rhombohedral IrCo₂Al₄(0001) (R3̄m), 19.4 Å thick film by HSE12s => calculated bandgap 0.00 eV
trigonal BaSrZn₆In (P3m1) by WC => calculated bandgap 0.00 eV